First-principles data

MoNb4Ta2C7 (space group R-3m), tantalum-site tin, with 25% tin by r²SCAN → unit-cell parameter a 3.163 Å, unit-cell parameter c 54.45 Å, doped-site bond distance d_avg, averaged over the 6 nearest neighbours 2.325 Å, lattice volume change on a per-atom basis 1.405 %
Ni5Pt2(001) surface (space group C2/m), 5.7 Å slab by GGA-PBEsol → magnetization M 0.6 Bohr magnetons per atom
VHfO4(010) surface (space group P2/c), 5.1 Å slab by r²SCAN → largest atomic spin magnetic moment 0.789 Bohr magnetons
MoMgCa2O6 (space group Fm-3m) by GGA-PBEsol → average high-frequency dielectric constant 5.093, long-wavelength refractive index n_∞ averaged over polarisation directions 2.257, double refraction (n_e − n_o) 0.000
Mg5SrSe2S4 (space group C2) by SCAN+rVV10 → theoretical band gap 3.2 eV
SnHgRb2Te4 (space group I-42m), rubidium-site calcium, site fraction 1/8 by GGA-PBEsol → unit-cell parameter a 8.584 Å, unit-cell parameter c 7.339 Å, doped-site bond distance d_avg, averaged over the 10 nearest neighbours 3.535 Å, lattice volume change on a per-atom basis -4.246 %
ScCuIn (space group P63/mmc), (11-20) surface, 4.5 Å film by HSE → mean density of states in a window of roughly ±0.2 eV centred on E_F 0.621 states/eV per atom
SnO2 (space group Pnma), (001) surface, 5.6 Å film by rigid-ion Morse (force field) → surface energy σ 1.4 J m-2